Simulation summary

Task: estimate the MN15-L result for Cr2NbWN4 (P3m1, trigonal) ((0001)-plane biaxial strain: +1.6%).
Answer: D(E) averaged from about 0.2 eV below to about 0.2 eV above EF 0.371 states/eV per atom

Q: What does PBEsol give for ZnPbH6 (R-3m)?
A: The volume is 8.7 A^3/atom.

Q: What does r2SCAN give for Na2BeSnP2 (P3m1, trigonal)?
A: The hole eff. mass (directional harmonic avg.) is 0.307 mₑ, the Hill shear modulus is 20.32 GPa, the VRH-averaged elastic modulus E is 52.73 GPa, the C11 is 127.3 GPa and the C12 is 27.65 GPa.

Q: What does SOGGA give for AgZnInSe3 (Cm, monoclinic)?
A: The ΔEf is -0.41 eV atom⁻¹.

Task: estimate the r2SCAN result for Co4Ni3Ga (I4/mmm, tetragonal) (+1% biaxial (001) strain at constant perpendicular cell length).
Answer: magnetization M 1.10 μB per atom

Task: estimate the r2SCAN result for Hf2ZrN (Cmmm, orthorhombic).
Answer: ΔEf -1.05 eV atom⁻¹

Q: What does mBEEF give for Zr4S4Se3Te (P3m1, trigonal) (remark: doubtful: it includes the strain energy of another functional's geometry)?
A: The ΔEf is -1.51 eV atom⁻¹.

Task: estimate the TASK result for Fe3Al2Si (P-3m1, trigonal) ((0001)-plane biaxial strain: +1%) (remark: doubtful).
Answer: D(E) averaged from about 0.2 eV below to about 0.2 eV above EF 0.780 states/eV per atom, near-EF spin polarization -67.18 % and highest spin magnetic moment among all atomic sites 1.153 Bohr magnetons

Task: estimate the vdW-DF3-opt2 result for Zr4CdC2As (P-6m2, hexagonal).
Answer: D(E) averaged from about 0.2 eV below to about 0.2 eV above EF 0.626 states/eV per atom

Q: What does PBEsol give for Zn3SnS4 (Pm-3m, cubic)?
A: The ΔEf is -0.46 eV atom⁻¹.

Task: estimate the GW (G0W0 from HSE06) result for SnZnSe2 (P3m1, trigonal) (under 4 GPa pressure).
Answer: theoretical band gap Eg 0.57 eV

Task: estimate the CAM-B3LYP result for Ca8BiAsTe4Br2 (C222, orthorhombic).
Answer: theoretical direct band gap 4.023 eV